Simulation summary

According to r2SCAN with half a core hole, an O atom (neighbours Ga at 1.82 Å (which has 4 O), Zn at 1.86 Å (3 O), Zn at 1.88 Å (3 O); 3.32 Å from the defect) at an O vacancy (charge 0; the missing O was bonded to 1 In, 1 Ga and 1 Zn; nearest metals In at 1.7 Å, Ga at 1.7 Å, Zn at 2.4 Å, Ga at 3.0 Å and Zn at 3.7 Å) in a-InGaZnO4 at a low density of 4.75 g/cm³ (1 eV broadening, energy scale calibrated to ZnO's measured peak) (remark: not checked against measurements; a learned potential made the glass) has a σ_peak (O K-edge absorption, 1st of 2 peaks) of 1.14 Mb and a σ_abs at O K-edge peak 2 of 2 of 0.55 Mb.
At the r2SCAN+rVV10 + harmonic transition-state theory on rescaled r2SCAN geometries and vibrations level, H migration by the interstitial mechanism in Ta4N3 in I4/mmm (no tunneling, in the fastest direction, within the (001) plane, under 1 bar of H2, as if the solution stayed dilute and no compound formed) (remark: not checked against measurements) shows a log₁₀ of the permeability Φ (atoms m⁻¹ s⁻¹) at 100 °C of -20.1, a log₁₀ of the permeability Φ (atoms m⁻¹ s⁻¹) at 400 °C of -2.4 and a log₁₀ of the permeability Φ (atoms m⁻¹ s⁻¹) at 800 °C of 5.9.
According to r²SCAN, a Zn atom (bonded to 4 O; 3.40 Å from the defect) at interstitial H (charge -1; as H on metal; nearest metals Zn at 1.6 Å, Zn at 1.8 Å, Zn at 3.0 Å, Zn at 3.0 Å and Zn at 3.2 Å) in amorphous Ga-Zn oxide (Ga:Zn = 1:5) (remark: such values missed their lab check; a learned potential made the glass; usually not the lowest form at this charge; the sign means little, as η is near 1) has a nuclear quadrupole coupling constant C_Q of ⁶⁷Zn of -24.6 MHz and a ηQ of 0.93.
According to r²SCAN, an In atom (bonded to 5 O; 2.57 Å from the defect) at interstitial H (charge +1; as a hydroxyl; nearest metals In at 2.6 Å, In at 2.7 Å, In at 2.8 Å, Zn at 3.0 Å and In at 3.1 Å) in amorphous oxide of In and Zn in the atomic ratio 1:1 (remark: such values missed their lab check, which had only other elements; a learned potential made the glass) has an indium-115 quadrupolar coupling C_Q of 304 MHz and a ηQ of 0.57.
At the r²SCAN level, an O atom (bonded to 2 Ga and 2 Zn; to 1 Ga and 2 Zn without the defect; 2.74 Å from the defect) at interstitial H (charge -1; as a hydroxyl; nearest metals Ga at 2.4 Å, Zn at 2.5 Å, Zn at 2.5 Å, Ga at 2.8 Å and Ga at 3.0 Å) in amorphous oxide of Ga and Zn in the atomic ratio 1:1 (remark: not checked against measurements; a learned potential made the glass; metals trap two of the electrons; without the cell's charged background, about 0.2 eV higher per unit of positive charge; with the core hole its sign may differ) shows an O 1s binding energy shift without final-state effects, relative to the O average in the defect-free film of 0.09 eV and an O 1s binding energy shift without final-state effects, relative to the same atom in the absence of the defect of 0.46 eV.
According to PBEsol on HSE06 geometries, a pair made of substitutional Cl on the O site and substitutional Sc on the Zr site (Cl_O–Sc_Zr) in monoclinic ZrO2 in #14 (charge -1, spin 1/2, on the O site with 3 Zr at a mean 2.09 Å, about C1 symmetry, nucleus: Zr with 7 O at 2.05 to 2.30 Å, 5.6 Å from the atom with the most spin) has a net unpaired spin inside the atomic Voronoi polyhedron of 0.009 electrons.
According to RPBE, PtAl2 in Fm-3m (fluorite-type structure, under a constant hydrostatic tension of 2 GPa, in shear on (001) along [110], other stresses relaxed, stress and strain counted from the hydrostatic state) (remark: past the first instability in r2SCAN) has a Cauchy shear stress at 14% shear strain of 5.60 GPa, a Cauchy shear stress at 17.5% shear strain of 6.56 GPa, a Cauchy shear stress at 21% shear strain of 7.12 GPa, a Cauchy shear stress at 24.5% shear strain of 7.83 GPa, a Cauchy shear stress at 28% shear strain of 8.61 GPa and a Cauchy shear stress at 31.5% shear strain of 9.41 GPa.
At the HSE06 level, substitutional Ti on the Y site (Ti_Y) in C-type Y2O3 (in its lowest form at each charge) (remark: not checked against measurements) shows a minimum principal component of the elastic dipole tensor, charge state +1, Fermi level at the valence band maximum (positive for expansion) of -15.4 eV, an elastic dipole P_mid (intermediate eigenvalue, positive for outward expansion of the crystal), charge +1, EF = VBM of -15.4 eV and a largest principal value of the elastic dipole tensor in charge state +1 with the Fermi level at the VBM (positive for lattice expansion) of -11.5 eV.
According to r2SCAN+rVV10, a single Cr adatom on Cu(100) (remark: this method missed its lab check on metal adatoms) has an adsorption energy relative to the free atom (negative = bound) of -2.451 eV.
According to HSE06, chlorine substituting for oxygen in amorphous indium gallium oxide with In:Ga = 1:5 (at an O site originally bonded to Ga at 1.87 Å, Ga at 1.91 Å, Ga at 1.92 Å, Fermi level at the conduction band minimum, against ½Cl2 and ½O2) (remark: a learned potential made the glass; not checked against measurements; one site in one model; includes a lasting rearrangement of the glass) has a defect formation energy, q = +1 of 2.14 eV.
At the HSE06 on r2SCAN geometries level, an O atom (of a hydroxyl; neighbours In at 2.12 Å (which has 6 O), In at 2.17 Å (5 O); H at 0.970 Å; 0.97 Å from the defect) at interstitial H (charge -1; as a hydroxyl; nearest metals In at 2.6 Å, In at 2.6 Å, Zn at 2.8 Å, In at 2.9 Å and Zn at 3.1 Å) in amorphous In-Ga-Zn oxide (In:Ga:Zn = 2:1:2) (remark: such values missed their lab check; a learned potential made the glass; it may ionize in a larger cell; metals trap two of the electrons, and in HSE06 such forms are almost never as stable as charge +1) shows a NQCC C_Q for ¹⁷O of -6.52 MHz and a ηQ of 0.70.
According to rev-vdW-DF2, the dissociation of Ni(CH3N(CH3)CH2C(CH3)O)* into Ni* and CH3N(CH3)CH2C(CH3)O* on Al-terminated Ni2Al3(10-11) (remark: this method puts whole depositions too far uphill) has a reaction energy with each species adsorbed separately of -0.29 eV.
According to HSE06 on r2SCAN geometries, an In atom (bonded to 6 O; 3.43 Å from the defect) at interstitial H (charge +1; as a hydroxyl; nearest metals In at 2.5 Å, Ga at 2.5 Å, In at 2.6 Å, In at 2.7 Å and Zn at 2.8 Å) in amorphous multicomponent oxide with In, Ga and Zn cations in a mole ratio of 3:1:2 (remark: such values missed their lab check, which had only other elements; a learned potential made the glass) has an indium-115 quadrupolar coupling C_Q of 117 MHz.
According to TASK on r2SCAN geometries, rutile GeO2 (P42/mnm) with Ce on 4.17% of the Ge sites (1.5×10²¹ cm⁻³) (periodic array of neutral dopants, at the undoped r2SCAN lattice, site symmetry mmm, no spin-orbit coupling) (remark: not checked against measurements; another form is close in energy, and other methods may prefer it) has a doping-induced valence band edge shift (aligned at the host cores) of 0.005 eV, an unfolded weight at the valence band edge Ev of 95 %, a percentage contribution of cerium to the valence band maximum (VBM) of 0.0 %, a host-core-aligned shift of the conduction band minimum (CBM) with doping of 0.264 eV, a retained spectral weight at the conduction band minimum (CBM) of 89 % and a Ce share of the CB edge of 0.2 %.
At the PBEsol on r2SCAN geometries level, Pt on W's site in amorphous W50Si20N30 (mean over sites) (remark: not checked against measurements; a learned potential made the glass) shows a ΔE_sub, reference: bulk Pt, bulk W of 0.59 eV.
At the DD-PBE0 on HSE06 geometries level, substitutional Ni on the Si site (Ni_Si) in zinc-blende SiGe in #216 (an ordered alloy, charge +1, spin 1/2, about C3v symmetry, nucleus: Si with 4 Ge at 2.40 Å, 7.86 Å from the atom with the most spin, mean of 3 alike) (remark: sensitive to the k-mesh; rough, as it's sensitive to the k-mesh; the isotropic part lacks core polarization) shows an isotropic ²⁹Si hyperfine parameter A_iso of -2.54 MHz and an anisotropic HF interaction constant b for ²⁹Si (defined by A∥ = a + 2b) of -1.18 MHz.
At the PBEsol on rescaled r2SCAN geometries level, a freestanding (0001) thin film (t = 0.65 nm) of Os in #194 (3 atomic layers, with 7.7 H atoms/nm² adsorbed in an ordered layer on the top face, 300 K, current along [1-100]) (remark: not checked against measurements) shows a ballistic conductance per unit width G/W of 11.2 G₀/nm, a conductance per unit cross-section in the ballistic limit of 1.34 ×10¹⁵ S/m², a ballistic conductance per area normalized to the bulk value of 1.18, a CRTA conductivity divided by the bulk value at identical τ of 0.929 and a G_bal/G_bal,clean along the same crystal direction of 0.909.
According to HISS, a Si dangling bond with threefold C back-bonding near the nitrided SiO2/4H-SiC interfaces on the polar c-plane faces (0.7 Å into the 4H-SiC from interface 1, the Si face, (0001), of 4H-SiC against nitrided SiO2, total charge 0, reaction: Si-H + NH3 → Si-NH2 + H2) (remark: one path at one site in one model; an end point may not be fully relaxed; the path dips below its start; not checked against measurements) has an initial-state energy relative to the isolated neutral passivated site and gas-phase NH3 of 1.03 eV.
According to r2SCAN+rVV10 on rescaled r2SCAN geometries, I in an interstitial position (I_i) in Mo in #229 (most stable site, I next to 9 Mo, host Mo displaced off the lattice sites, I taken from HI with release of H2) (remark: not checked against measurements; the small cell strains the interstitial, raising its energy) has a heat of solution without zero-point correction of 10.99 eV and a zero-point-corrected dissolution energy (zero-point term from r²SCAN) of 11.02 eV.
According to HSE06 on r2SCAN+rVV10 geometries, (Zn, Hf) co-doped layered hexagonal AlN with 8.33% Zn and 8.33% Hf on the cation sites, layers held flat (clamped to the wurtzite phase's (0001) plane at -1% biaxial strain, one quasi-random Al40Zn4Hf4N48 cell) (remark: not checked against measurements) has a ΔEv (Ev minus that of the wurtzite film, anion-referenced) of 1.05 eV and a conduction band offset (this phase's CBM minus the wurtzite film's, aligned on the anions) of 0.57 eV.
According to harmonic transition-state theory on optB88-vdW//rev-vdW-DF2, the reaction CH3OH* → CH3O* + H* on Rh(111) precovered with 1.9 (Cp) per nm² (1.57 nm² cell) (remark: the same calculation in rev-vdW-DF2 missed its lab check on clean surfaces' barriers) has a log10(kf/s⁻¹) at 200 °C of 6.1, a log10(kf/s⁻¹) at 300 °C of 7.1, a log10(kf/s⁻¹) at 400 °C of 7.8 and a log10 of the reverse rate coefficient in s⁻¹ per surface site at 300 °C, for unit coverages of the reacting species of 7.0.
At the r2SCAN ΔSCF on r2SCAN+rVV10 geometries level, an N atom (bonded to C and W) of intact adsorbed W(NtBu)2(NMe2)2 on bare, distorted (100) surface of cubic TaN (coverage 0.65 per nm²) (remark: not checked against measurements; the thin slab distorts; the surface is metastable, as it has a lower form; the slab is probably too thin, so it may be 0.4 eV off; at best metastable, as a reacted form is lower; a bond of the surface opens) shows a core-level N 1s binding-energy shift (relative to N bonded to C and W in gaseous W(NtBu)2(NMe2)2, after adding the adsorbate-free surface's work function) of -1.90 eV, an initial-state part of the N 1s shift (relative to N bonded to C and W in gaseous W(NtBu)2(NMe2)2, after adding the adsorbate-free surface's work function) of 0.25 eV and a final-state (screening) part of the N 1s shift (relative to N bonded to C and W in gaseous W(NtBu)2(NMe2)2, after adding the adsorbate-free surface's work function) of -2.15 eV.
According to ωB97M-V/C-PCM//B3LYP-D4, the aqueous reaction HF + Se(GeH3)(GeH2OH) → SeH(GeH3) + GeH2F(OH) (undissociated molecules at 1 mol/L in pure water, no explicit solvent) (remark: checked against only a few measurements) has a ΔG of reaction (25 °C) of -12.3 kJ mol⁻¹.
At the r2SCAN with semicore states level, an O atom (bonded to 4 In at 2.10 to 2.22 Å) in amorphous-phase In2O3 (defect-free, quenched sample 5) (remark: such values missed their lab check; a learned potential made the glass) shows a NQCC C_Q for ¹⁷O of -1.23 MHz.